Relaxed structures from a DFT study of Mg on Si's site at the Si core of the basal 30° Shockley partial in SiC (P63mc)

They can include metastable forms and reference structures, such as a clean host or a free molecule. Learned potentials proposed many of the starting structures, and made any amorphous part.

The defect in the perfect supercell (C448MgSi447, net moment 2 μB), relaxed in r2SCAN:
896
Lattice="18.6574 -20.1532 -1.5388 18.6574 20.1532 1.5388 0 0 12.3107" pbc="T T T"
Si 17.774 -17.607 -0.013
C 17.758 -15.709 0.016
Si 15.99 -15.104 0.004
Si 21.326 -15.107 -0.001
C 15.987 -13.217 0
C 21.325 -13.219 0.003
Si 14.213 -12.591 0
Si 19.545 -12.592 -0.001
Si 24.876 -12.596 0
C 14.213 -10.697 0
C 19.546 -10.697 0
C 24.877 -10.701 0
Si 10.661 -10.078 0
Si 15.992 -10.075 0
Si 21.323 -10.076 0
Si 26.653 -10.079 0
C 10.662 -8.189 0
C 15.992 -8.187 0
C 21.323 -8.187 0
C 26.653 -8.19 0
Si 7.11 -7.561 0
Si 12.439 -7.557 0
Si 17.769 -7.556 0
Si 23.1 -7.558 0
Si 28.43 -7.56 0
C 7.111 -5.667 0
C 12.439 -5.663 0
C 17.769 -5.662 0
C 23.1 -5.663 0
C 28.43 -5.665 0
Si 5.335 -5.045 0
Si 10.663 -5.04 0
Si 15.993 -5.039 0
Si 21.323 -5.039 0
Si 26.653 -5.041 0
Si 31.983 -5.044 0
C 5.336 -3.155 0
C 10.664 -3.152 0
C 15.993 -3.15 0
C 21.323 -3.151 0
C 26.652 -3.152 0
C 31.983 -3.153 0
Si 3.558 -2.53 0
Si 8.888 -2.521 0
Si 14.216 -2.52 0
Si 19.546 -2.52 0
Si 24.876 -2.52 0
Si 30.205 -2.521 0
C 35.301 -0.71 0
C 3.56 -0.632 0
C 8.889 -0.626 0
C 14.217 -0.626 0
C 19.546 -0.625 0
C 24.875 -0.626 0
C 30.202 -0.626 0
Mg 0.008 -0.011 0
Si 5.337 -0.002 0
Si 10.665 -0.002 0
Si 15.993 -0.002 0
Si 21.323 -0.002 0
Si 26.651 -0.002 0
Si 31.977 0.001 0
C 18.654 -18.26 1.538
Si 20.432 -17.632 1.536
C 15.099 -15.735 1.541
C 20.432 -15.735 1.537
Si 18.654 -15.104 1.541
C 13.325 -13.225 1.539
C 18.659 -13.217 1.542
C 23.989 -13.226 1.539
Si 16.88 -12.591 1.539
Si 22.212 -12.593 1.54
C 11.549 -10.701 1.539
C 16.88 -10.697 1.539
C 22.212 -10.698 1.54
Si 13.326 -10.076 1.539
Si 18.658 -10.075 1.539
Si 23.988 -10.077 1.539
C 7.997 -8.191 1.539
C 13.327 -8.188 1.539
C 18.658 -8.186 1.539
C 23.988 -8.188 1.539
C 29.318 -8.191 1.539
Si 9.774 -7.559 1.539
Si 15.104 -7.557 1.539
Si 20.434 -7.557 1.539
Si 25.765 -7.559 1.539
C 9.775 -5.664 1.539
C 15.104 -5.662 1.539
C 20.435 -5.662 1.539
C 25.765 -5.664 1.539
C 31.095 -5.666 1.539
Si 7.999 -5.042 1.539
Si 13.328 -5.04 1.539
Si 18.658 -5.039 1.539
Si 23.988 -5.04 1.539
Si 29.318 -5.042 1.539
C 8 -3.153 1.539
C 13.328 -3.151 1.539
C 18.658 -3.15 1.539
C 23.988 -3.151 1.539
C 29.317 -3.152 1.539
Si 6.224 -2.522 1.539
Si 11.552 -2.521 1.539
Si 16.881 -2.52 1.539
Si 22.211 -2.52 1.539
Si 27.54 -2.521 1.539
Si 32.867 -2.525 1.542
C 6.226 -0.627 1.539
C 11.552 -0.626 1.539
C 16.881 -0.625 1.539
C 22.211 -0.626 1.539
C 27.539 -0.626 1.539
Si 2.688 0.003 1.549
Si 8.001 -0.002 1.538
Si 13.329 -0.002 1.539
Si 18.658 -0.002 1.539
Si 23.987 -0.002 1.539
Si 29.315 -0.001 1.54
C 2.665 1.89 1.537
C 7.998 1.887 1.539
C 13.328 1.886 1.539
C 18.658 1.886 1.539
C 23.987 1.886 1.539
C 29.317 1.887 1.539
C 34.647 1.896 1.541
Si 4.441 2.521 1.538
Si 9.775 2.518 1.539
Si 15.104 2.517 1.539
Si 20.434 2.517 1.539
Si 25.764 2.518 1.539
Si 31.093 2.52 1.539
C 4.445 4.415 1.54
C 9.774 4.412 1.539
C 15.104 4.412 1.539
C 20.434 4.411 1.539
C 25.764 4.412 1.539
C 31.095 4.414 1.539
Si 7.997 5.037 1.539
Si 13.327 5.035 1.539
Si 18.657 5.035 1.539
Si 23.988 5.035 1.539
Si 29.318 5.037 1.539
C 7.996 6.926 1.539
C 13.327 6.924 1.539
C 18.657 6.923 1.539
C 23.988 6.924 1.539
C 29.318 6.926 1.539
Si 11.55 7.555 1.539
Si 16.88 7.553 1.539
Si 22.211 7.554 1.539
Si 27.541 7.556 1.539
C 11.549 9.449 1.539
C 16.88 9.447 1.539
C 22.212 9.448 1.539
C 27.542 9.45 1.539
Si 13.326 10.072 1.539
Si 18.658 10.069 1.539
Si 23.989 10.071 1.539
C 13.326 11.96 1.539
C 18.658 11.957 1.539
C 23.99 11.958 1.539
Si 15.102 12.588 1.539
Si 20.434 12.588 1.539
C 15.102 14.483 1.539
C 20.435 14.484 1.539
Si 18.658 15.109 1.539
C 18.659 17.018 1.539
Si 16.852 17.601 1.539
Si 18.652 -20.145 1.556
C 32.847 -0.628 1.55
Si 34.626 0.014 1.564
C 0.996 -0.712 1.726
Si 17.767 -17.628 3.075
C 17.767 -15.735 3.08
Si 15.991 -15.112 3.078
Si 21.321 -15.115 3.076
C 15.991 -13.224 3.078
C 21.323 -13.225 3.078
Si 14.215 -12.594 3.078
Si 19.547 -12.591 3.079
Si 24.877 -12.596 3.078
C 14.215 -10.699 3.078
C 19.547 -10.697 3.079
C 24.877 -10.701 3.078
Si 10.661 -10.078 3.078
Si 15.992 -10.075 3.078
Si 21.323 -10.075 3.078
Si 26.653 -10.079 3.078
C 10.662 -8.189 3.078
C 15.992 -8.187 3.078
C 21.323 -8.187 3.078
C 26.653 -8.19 3.078
Si 7.109 -7.561 3.078
Si 12.439 -7.558 3.078
Si 17.769 -7.556 3.078
Si 23.1 -7.557 3.078
Si 28.43 -7.56 3.078
C 7.11 -5.666 3.078
C 12.439 -5.663 3.078
C 17.769 -5.662 3.077
C 23.1 -5.663 3.078
C 28.43 -5.665 3.078
Si 5.334 -5.044 3.078
Si 10.663 -5.04 3.078
Si 15.993 -5.039 3.078
Si 21.323 -5.039 3.077
Si 26.653 -5.041 3.078
Si 31.982 -5.044 3.079
C 5.337 -3.155 3.078
C 10.664 -3.152 3.078
C 15.993 -3.151 3.078
C 21.323 -3.151 3.077
C 26.652 -3.152 3.078
C 31.98 -3.155 3.08
Si 3.561 -2.524 3.079
Si 8.888 -2.521 3.078
Si 14.217 -2.52 3.078
Si 19.546 -2.52 3.078
Si 24.875 -2.52 3.077
Si 30.203 -2.522 3.079
C 3.581 -0.629 3.091
C 8.889 -0.626 3.078
C 14.217 -0.625 3.078
C 19.546 -0.625 3.078
C 24.875 -0.626 3.078
C 30.199 -0.627 3.08
C 35.533 -0.63 3.082
Si 5.348 0.001 3.081
Si 10.665 -0.002 3.078
Si 15.993 -0.002 3.077
Si 21.322 -0.002 3.077
Si 26.651 -0.002 3.078
Si 31.971 0.003 3.089
C 5.335 1.888 3.078
C 10.663 1.887 3.078
C 15.993 1.886 3.077
C 21.323 1.886 3.077
C 26.652 1.887 3.078
C 31.98 1.89 3.08
Si 7.11 2.52 3.078
Si 12.44 2.517 3.078
Si 17.769 2.517 3.078
Si 23.099 2.517 3.077
Si 28.428 2.519 3.078
Si 33.758 2.525 3.078
C 7.11 4.414 3.078
C 12.439 4.412 3.078
C 17.769 4.411 3.078
C 23.099 4.412 3.077
C 28.429 4.413 3.078
Si 5.332 5.038 3.078
Si 10.662 5.036 3.078
Si 15.992 5.035 3.078
Si 21.323 5.035 3.078
Si 26.653 5.036 3.078
Si 31.982 5.04 3.079
C 10.662 6.924 3.078
C 15.992 6.923 3.078
C 21.323 6.923 3.078
C 26.653 6.925 3.078
Si 8.884 7.556 3.078
Si 14.215 7.554 3.078
Si 19.546 7.553 3.078
Si 24.877 7.555 3.078
Si 30.206 7.558 3.078
C 14.215 9.448 3.078
C 19.546 9.447 3.078
C 24.877 9.449 3.078
C 8.884 9.451 3.078
Si 10.661 10.073 3.078
Si 15.992 10.07 3.078
Si 21.323 10.071 3.078
Si 26.654 10.073 3.078
C 15.992 11.959 3.078
C 21.324 11.959 3.078
Si 12.437 12.592 3.078
Si 17.769 12.588 3.077
Si 23.103 12.588 3.078
C 17.769 14.483 3.077
C 23.105 14.48 3.078
Si 15.989 15.098 3.082
Si 21.33 15.099 3.078
C 15.984 16.982 3.089
C 21.338 16.979 3.078
Si 19.565 17.61 3.106
C 18.653 -18.262 4.616
Si 20.434 -17.634 4.616
C 15.101 -15.737 4.616
C 20.434 -15.739 4.616
Si 18.657 -15.113 4.616
C 13.326 -13.225 4.617
C 18.658 -13.223 4.616
C 23.989 -13.227 4.616
Si 16.881 -12.593 4.616
Si 22.212 -12.595 4.616
C 11.55 -10.701 4.616
C 16.881 -10.698 4.616
C 22.212 -10.7 4.616
Si 13.327 -10.077 4.617
Si 18.658 -10.074 4.616
Si 23.988 -10.078 4.616
C 7.997 -8.191 4.617
C 13.327 -8.188 4.617
C 18.657 -8.186 4.616
C 23.988 -8.189 4.616
C 29.318 -8.191 4.616
Si 9.774 -7.559 4.617
Si 15.104 -7.557 4.616
Si 20.434 -7.556 4.616
Si 25.765 -7.559 4.616
C 9.775 -5.664 4.617
C 15.104 -5.662 4.617
C 20.434 -5.662 4.616
C 25.765 -5.664 4.616
C 31.093 -5.667 4.617
Si 7.998 -5.041 4.617
Si 13.328 -5.039 4.617
Si 18.658 -5.039 4.616
Si 23.988 -5.04 4.616
Si 29.317 -5.042 4.617
C 8 -3.153 4.617
C 13.329 -3.151 4.617
C 18.658 -3.15 4.616
C 23.988 -3.151 4.616
C 29.316 -3.153 4.617
Si 6.224 -2.522 4.617
Si 11.552 -2.52 4.616
Si 16.881 -2.52 4.616
Si 22.211 -2.52 4.616
Si 27.539 -2.521 4.617
Si 32.869 -2.522 4.618
C 0.89 -0.629 4.637
C 6.23 -0.627 4.62
C 11.553 -0.626 4.616
C 16.881 -0.625 4.616
C 22.21 -0.626 4.616
C 27.538 -0.626 4.617
C 32.867 -0.626 4.619
Si 2.67 -0.001 4.617
Si 8.004 -0.001 4.618
Si 13.329 -0.002 4.616
Si 18.658 -0.002 4.616
Si 23.987 -0.002 4.616
Si 29.312 -0.001 4.619
Si 34.643 0.001 4.62
C 2.665 1.887 4.616
C 7.999 1.887 4.617
C 13.328 1.886 4.616
C 18.658 1.886 4.616
C 23.987 1.886 4.616
C 29.316 1.888 4.617
C 34.647 1.89 4.617
Si 4.443 2.518 4.616
Si 9.775 2.518 4.617
Si 15.104 2.517 4.616
Si 20.434 2.517 4.616
Si 25.763 2.518 4.616
Si 31.092 2.521 4.618
C 4.442 4.413 4.616
C 9.774 4.413 4.617
C 15.104 4.411 4.616
C 20.434 4.411 4.616
C 25.764 4.412 4.616
C 31.093 4.415 4.617
Si 7.997 5.037 4.617
Si 13.327 5.035 4.616
Si 18.657 5.034 4.616
Si 23.988 5.035 4.616
Si 29.317 5.038 4.617
C 7.997 6.925 4.617
C 13.327 6.924 4.616
C 18.657 6.923 4.616
C 23.988 6.924 4.617
C 29.317 6.926 4.617
Si 11.55 7.555 4.616
Si 16.881 7.553 4.616
Si 22.211 7.554 4.616
Si 27.541 7.556 4.617
C 11.549 9.449 4.616
C 16.88 9.447 4.617
C 22.212 9.448 4.617
C 27.542 9.451 4.617
Si 13.326 10.071 4.617
Si 18.657 10.07 4.616
Si 23.989 10.072 4.617
C 13.325 11.96 4.617
C 18.657 11.959 4.617
C 23.99 11.96 4.617
Si 15.102 12.587 4.618
Si 20.435 12.589 4.617
C 15.1 14.481 4.62
C 20.435 14.482 4.617
Si 18.655 15.098 4.621
C 18.65 16.98 4.627
Si 16.879 17.624 4.619
Si 17.767 -17.628 6.158
C 17.767 -15.735 6.153
Si 15.991 -15.112 6.155
Si 21.321 -15.115 6.156
C 15.991 -13.224 6.155
C 21.323 -13.225 6.155
Si 14.215 -12.594 6.156
Si 19.547 -12.591 6.154
Si 24.877 -12.596 6.155
C 14.215 -10.699 6.155
C 19.547 -10.697 6.154
C 24.877 -10.701 6.155
Si 10.661 -10.078 6.155
Si 15.992 -10.075 6.155
Si 21.323 -10.075 6.155
Si 26.653 -10.079 6.155
C 10.662 -8.189 6.155
C 15.992 -8.187 6.155
C 21.323 -8.187 6.155
C 26.653 -8.19 6.155
Si 7.109 -7.56 6.155
Si 12.439 -7.558 6.155
Si 17.769 -7.556 6.155
Si 23.1 -7.557 6.155
Si 28.429 -7.56 6.155
C 7.109 -5.665 6.155
C 12.44 -5.663 6.155
C 17.769 -5.662 6.155
C 23.1 -5.663 6.155
C 28.429 -5.665 6.155
Si 5.332 -5.042 6.155
Si 10.663 -5.04 6.155
Si 15.993 -5.039 6.155
Si 21.323 -5.039 6.155
Si 26.652 -5.041 6.155
Si 31.982 -5.043 6.155
C 5.333 -3.153 6.155
C 10.664 -3.152 6.155
C 15.993 -3.151 6.155
C 21.323 -3.151 6.155
C 26.652 -3.152 6.155
C 31.981 -3.154 6.155
Si 3.556 -2.522 6.155
Si 8.889 -2.521 6.155
Si 14.217 -2.52 6.155
Si 19.546 -2.52 6.155
Si 24.875 -2.521 6.155
Si 30.204 -2.521 6.155
C 3.559 -0.627 6.155
C 8.892 -0.626 6.155
C 14.217 -0.625 6.155
C 19.546 -0.625 6.155
C 24.874 -0.626 6.155
C 30.203 -0.626 6.155
C 35.532 -0.626 6.155
Si 5.337 -0.001 6.155
Si 10.666 -0.002 6.155
Si 15.993 -0.002 6.155
Si 21.322 -0.002 6.155
Si 26.65 -0.001 6.155
Si 31.979 0 6.155
Si 37.304 0.007 6.155
C 5.332 1.887 6.155
C 10.664 1.887 6.155
C 15.993 1.886 6.155
C 21.323 1.886 6.155
C 26.651 1.887 6.155
C 31.981 1.888 6.155
Si 7.109 2.518 6.155
Si 12.44 2.518 6.155
Si 17.769 2.517 6.155
Si 23.099 2.517 6.155
Si 28.427 2.519 6.155
Si 33.759 2.522 6.155
C 7.108 4.413 6.155
C 12.439 4.412 6.155
C 17.769 4.411 6.155
C 23.099 4.412 6.155
C 28.428 4.413 6.155
Si 5.33 5.037 6.155
Si 10.662 5.036 6.155
Si 15.992 5.034 6.155
Si 21.323 5.035 6.155
Si 26.652 5.037 6.155
Si 31.983 5.039 6.155
C 10.662 6.924 6.155
C 15.992 6.923 6.155
C 21.323 6.923 6.155
C 26.653 6.925 6.155
Si 8.885 7.556 6.155
Si 14.215 7.554 6.155
Si 19.546 7.553 6.155
Si 24.876 7.555 6.155
Si 30.207 7.557 6.155
C 14.214 9.448 6.155
C 19.546 9.447 6.155
C 24.877 9.449 6.156
C 8.884 9.451 6.155
Si 10.661 10.073 6.155
Si 15.992 10.069 6.156
Si 21.323 10.071 6.155
Si 26.654 10.074 6.155
C 15.991 11.957 6.156
C 21.324 11.959 6.156
Si 12.437 12.591 6.155
Si 17.767 12.586 6.157
Si 23.101 12.592 6.155
C 17.765 14.479 6.158
C 23.101 14.487 6.155
Si 15.99 15.107 6.157
Si 21.323 15.11 6.155
C 15.989 16.997 6.157
C 21.323 16.999 6.155
Si 19.545 17.628 6.157
Si 18.652 -20.146 7.677
C 18.654 -18.26 7.695
Si 20.432 -17.632 7.697
C 15.099 -15.735 7.692
C 20.432 -15.735 7.696
Si 18.654 -15.104 7.691
C 13.325 -13.225 7.694
C 18.659 -13.217 7.691
C 23.989 -13.226 7.693
Si 16.88 -12.591 7.694
Si 22.212 -12.593 7.693
C 11.549 -10.701 7.694
C 16.88 -10.697 7.694
C 22.212 -10.698 7.693
Si 13.326 -10.076 7.694
Si 18.658 -10.075 7.694
Si 23.988 -10.077 7.694
C 7.997 -8.191 7.694
C 13.327 -8.188 7.694
C 18.658 -8.186 7.694
C 23.988 -8.188 7.694
C 29.318 -8.191 7.694
Si 9.774 -7.559 7.694
Si 15.104 -7.557 7.694
Si 20.434 -7.557 7.694
Si 25.765 -7.559 7.694
C 9.775 -5.664 7.694
C 15.104 -5.662 7.694
C 20.435 -5.662 7.694
C 25.765 -5.664 7.694
C 31.093 -5.667 7.694
Si 7.998 -5.041 7.694
Si 13.328 -5.04 7.694
Si 18.658 -5.039 7.694
Si 23.988 -5.04 7.694
Si 29.317 -5.042 7.694
C 8 -3.153 7.694
C 13.329 -3.151 7.694
C 18.658 -3.15 7.694
C 23.988 -3.151 7.694
C 29.316 -3.153 7.694
Si 6.224 -2.522 7.693
Si 11.552 -2.52 7.694
Si 16.881 -2.52 7.694
Si 22.211 -2.52 7.694
Si 27.539 -2.521 7.694
Si 32.869 -2.522 7.693
C 0.89 -0.629 7.674
C 6.23 -0.627 7.69
C 11.553 -0.626 7.694
C 16.881 -0.625 7.694
C 22.21 -0.626 7.694
C 27.538 -0.626 7.694
C 32.867 -0.626 7.692
Si 2.67 -0.001 7.693
Si 8.004 -0.001 7.693
Si 13.329 -0.002 7.694
Si 18.658 -0.002 7.694
Si 23.987 -0.002 7.694
Si 29.312 -0.001 7.692
Si 34.643 0.001 7.691
C 2.665 1.887 7.695
C 7.999 1.887 7.694
C 13.328 1.886 7.694
C 18.658 1.886 7.694
C 23.987 1.886 7.694
C 29.316 1.888 7.693
C 34.647 1.89 7.694
Si 4.443 2.518 7.694
Si 9.775 2.518 7.694
Si 15.105 2.517 7.694
Si 20.434 2.517 7.694
Si 25.763 2.518 7.694
Si 31.092 2.521 7.693
C 4.442 4.413 7.694
C 9.774 4.413 7.694
C 15.104 4.411 7.694
C 20.434 4.411 7.694
C 25.764 4.412 7.694
C 31.093 4.415 7.693
Si 7.997 5.037 7.694
Si 13.327 5.035 7.694
Si 18.658 5.034 7.694
Si 23.988 5.035 7.694
Si 29.317 5.038 7.694
C 7.997 6.925 7.694
C 13.327 6.923 7.694
C 18.658 6.923 7.694
C 23.988 6.924 7.694
C 29.317 6.926 7.694
Si 11.55 7.555 7.694
Si 16.881 7.553 7.694
Si 22.211 7.554 7.694
Si 27.541 7.556 7.694
C 11.549 9.449 7.694
C 16.881 9.447 7.694
C 22.212 9.448 7.694
C 27.542 9.451 7.694
Si 13.326 10.072 7.694
Si 18.658 10.069 7.694
Si 23.989 10.073 7.694
C 13.325 11.96 7.694
C 18.658 11.957 7.694
C 23.989 11.961 7.694
Si 15.102 12.589 7.694
Si 20.435 12.59 7.694
C 15.101 14.485 7.694
C 20.434 14.486 7.694
Si 18.656 15.106 7.694
C 18.655 16.995 7.694
Si 16.879 17.63 7.694
Si 17.774 -17.607 9.246
C 17.758 -15.71 9.216
Si 15.99 -15.104 9.229
Si 21.326 -15.107 9.234
C 15.987 -13.217 9.233
C 21.325 -13.219 9.23
Si 14.213 -12.591 9.233
Si 19.545 -12.592 9.234
Si 24.876 -12.596 9.233
C 14.213 -10.697 9.233
C 19.546 -10.697 9.233
C 24.876 -10.701 9.233
Si 10.661 -10.078 9.233
Si 15.992 -10.075 9.233
Si 21.323 -10.076 9.233
Si 26.653 -10.079 9.233
C 10.662 -8.189 9.233
C 15.992 -8.187 9.233
C 21.323 -8.187 9.233
C 26.653 -8.19 9.233
Si 7.109 -7.561 9.233
Si 12.439 -7.557 9.233
Si 17.769 -7.556 9.233
Si 23.1 -7.558 9.233
Si 28.429 -7.56 9.233
C 7.11 -5.666 9.233
C 12.439 -5.663 9.233
C 17.769 -5.662 9.233
C 23.1 -5.663 9.233
C 28.429 -5.665 9.233
Si 5.334 -5.044 9.233
Si 10.663 -5.04 9.233
Si 15.993 -5.039 9.233
Si 21.323 -5.039 9.233
Si 26.653 -5.041 9.233
Si 31.982 -5.044 9.232
C 5.337 -3.155 9.232
C 10.664 -3.152 9.233
C 15.993 -3.151 9.233
C 21.323 -3.151 9.233
C 26.652 -3.152 9.233
C 31.98 -3.155 9.231
Si 3.561 -2.524 9.232
Si 8.888 -2.521 9.233
Si 14.217 -2.52 9.233
Si 19.546 -2.52 9.233
Si 24.875 -2.52 9.233
Si 30.203 -2.522 9.232
C 3.582 -0.629 9.219
C 8.889 -0.626 9.233
C 14.217 -0.626 9.233
C 19.546 -0.625 9.233
C 24.875 -0.626 9.233
C 30.199 -0.627 9.23
C 35.533 -0.63 9.228
Si 5.348 0.001 9.229
Si 10.665 -0.002 9.233
Si 15.993 -0.002 9.233
Si 21.322 -0.002 9.233
Si 26.651 -0.002 9.233
Si 31.971 0.003 9.221
C 5.335 1.888 9.233
C 10.663 1.887 9.233
C 15.993 1.886 9.233
C 21.323 1.886 9.233
C 26.652 1.887 9.233
C 31.98 1.89 9.23
Si 7.11 2.52 9.233
Si 12.44 2.517 9.233
Si 17.769 2.517 9.233
Si 23.099 2.517 9.233
Si 28.428 2.519 9.233
Si 33.758 2.525 9.232
C 7.11 4.414 9.232
C 12.439 4.412 9.233
C 17.769 4.411 9.233
C 23.099 4.412 9.233
C 28.429 4.413 9.233
Si 5.332 5.038 9.233
Si 10.662 5.036 9.233
Si 15.992 5.035 9.233
Si 21.323 5.035 9.233
Si 26.653 5.036 9.233
Si 31.982 5.04 9.232
C 10.661 6.924 9.233
C 15.992 6.923 9.233
C 21.323 6.923 9.233
C 26.653 6.925 9.233
Si 8.884 7.556 9.233
Si 14.215 7.554 9.233
Si 19.546 7.553 9.233
Si 24.877 7.555 9.233
Si 30.206 7.558 9.233
C 14.214 9.448 9.233
C 19.546 9.447 9.233
C 24.877 9.449 9.232
C 8.884 9.45 9.233
Si 10.661 10.073 9.233
Si 15.992 10.069 9.233
Si 21.323 10.071 9.233
Si 26.654 10.074 9.233
C 15.991 11.957 9.232
C 21.324 11.959 9.232
Si 12.437 12.591 9.233
Si 17.767 12.586 9.232
Si 23.101 12.592 9.233
C 17.765 14.479 9.23
C 23.101 14.487 9.233
Si 15.99 15.107 9.231
Si 21.323 15.11 9.233
C 15.989 16.997 9.231
C 21.323 16.999 9.233
Si 19.545 17.628 9.231
C 0.996 -0.712 10.585
Si 34.626 0.014 10.747
C 18.649 -18.099 10.772
Si 20.417 -17.614 10.772
C 15.104 -15.734 10.772
C 20.45 -15.714 10.772
Si 18.656 -15.12 10.772
C 13.325 -13.225 10.772
C 18.657 -13.223 10.772
C 23.988 -13.226 10.772
Si 16.881 -12.592 10.772
Si 22.211 -12.593 10.772
C 11.549 -10.701 10.772
C 16.88 -10.697 10.772
C 22.212 -10.698 10.772
Si 13.326 -10.075 10.772
Si 18.658 -10.075 10.772
Si 23.988 -10.077 10.772
C 7.997 -8.191 10.772
C 13.326 -8.187 10.772
C 18.658 -8.186 10.772
C 23.988 -8.188 10.772
C 29.318 -8.191 10.772
Si 9.774 -7.559 10.772
Si 15.104 -7.557 10.772
Si 20.434 -7.557 10.772
Si 25.765 -7.559 10.772
C 9.775 -5.664 10.772
C 15.104 -5.662 10.772
C 20.435 -5.662 10.772
C 25.765 -5.664 10.772
C 31.095 -5.666 10.772
Si 7.999 -5.042 10.772
Si 13.328 -5.04 10.772
Si 18.658 -5.039 10.772
Si 23.988 -5.04 10.772
Si 29.318 -5.042 10.772
C 8 -3.153 10.772
C 13.328 -3.151 10.772
C 18.658 -3.151 10.772
C 23.988 -3.151 10.772
C 29.317 -3.152 10.772
Si 6.223 -2.522 10.771
Si 11.552 -2.521 10.772
Si 16.881 -2.52 10.772
Si 22.211 -2.52 10.772
Si 27.54 -2.521 10.772
Si 32.867 -2.525 10.769
C 6.226 -0.627 10.772
C 11.552 -0.626 10.772
C 16.881 -0.625 10.772
C 22.211 -0.626 10.772
C 27.539 -0.626 10.772
C 32.847 -0.628 10.76
Si 2.688 0.003 10.762
Si 8.001 -0.002 10.772
Si 13.329 -0.002 10.772
Si 18.658 -0.002 10.772
Si 23.987 -0.002 10.772
Si 29.315 -0.001 10.771
C 2.665 1.89 10.773
C 7.998 1.887 10.772
C 13.328 1.886 10.772
C 18.658 1.886 10.772
C 23.987 1.886 10.772
C 29.317 1.887 10.771
C 34.647 1.896 10.769
Si 4.441 2.521 10.772
Si 9.775 2.518 10.772
Si 15.104 2.517 10.772
Si 20.434 2.517 10.772
Si 25.764 2.518 10.772
Si 31.093 2.52 10.771
C 4.445 4.415 10.771
C 9.774 4.412 10.772
C 15.104 4.411 10.772
C 20.434 4.411 10.772
C 25.764 4.412 10.772
C 31.095 4.414 10.772
Si 7.997 5.037 10.772
Si 13.327 5.035 10.772
Si 18.657 5.034 10.772
Si 23.988 5.035 10.772
Si 29.318 5.037 10.772
C 7.996 6.925 10.772
C 13.327 6.923 10.772
C 18.657 6.923 10.772
C 23.988 6.924 10.772
C 29.318 6.926 10.772
Si 11.549 7.555 10.772
Si 16.881 7.553 10.772
Si 22.211 7.554 10.772
Si 27.541 7.556 10.772
C 11.549 9.449 10.772
C 16.88 9.447 10.772
C 22.212 9.448 10.772
C 27.542 9.45 10.772
Si 13.326 10.071 10.772
Si 18.657 10.07 10.772
Si 23.989 10.072 10.771
C 13.325 11.96 10.772
C 18.657 11.959 10.771
C 23.99 11.96 10.771
Si 15.102 12.587 10.77
Si 20.435 12.589 10.771
C 15.1 14.481 10.768
C 20.435 14.482 10.771
Si 18.655 15.099 10.767
C 18.65 16.98 10.761
Si 16.879 17.624 10.769
C 5.332 1.887 12.311
C 10.663 1.887 12.311
C 15.993 1.886 12.311
C 21.323 1.886 12.311
C 26.652 1.887 12.311
C 31.982 1.888 12.311
Si 7.109 2.518 12.311
Si 12.44 2.517 12.311
Si 17.769 2.517 12.311
Si 23.099 2.517 12.311
Si 28.429 2.519 12.311
Si 33.76 2.523 12.311
C 7.109 4.413 12.311
C 12.439 4.412 12.311
C 17.769 4.411 12.311
C 23.1 4.412 12.311
C 28.43 4.413 12.311
Si 5.331 5.038 12.311
Si 10.662 5.036 12.311
Si 15.992 5.035 12.311
Si 21.323 5.035 12.31
Si 26.653 5.036 12.311
Si 31.985 5.039 12.311
C 10.661 6.924 12.311
C 15.992 6.923 12.311
C 21.323 6.923 12.31
C 26.653 6.924 12.311
Si 8.884 7.556 12.311
Si 14.215 7.554 12.311
Si 19.546 7.553 12.31
Si 24.877 7.554 12.31
Si 30.206 7.557 12.311
C 14.215 9.448 12.311
C 19.546 9.447 12.31
C 24.877 9.449 12.31
C 8.884 9.451 12.311
Si 10.661 10.073 12.311
Si 15.992 10.07 12.31
Si 21.323 10.071 12.311
Si 26.654 10.073 12.31
C 15.992 11.959 12.31
C 21.324 11.959 12.31
Si 12.437 12.592 12.31
Si 17.769 12.588 12.311
Si 23.103 12.588 12.311
C 17.769 14.483 12.311
C 23.106 14.48 12.31
Si 15.989 15.098 12.306
Si 21.33 15.099 12.31
C 15.984 16.982 12.299
C 21.338 16.979 12.31
Si 19.565 17.611 12.282
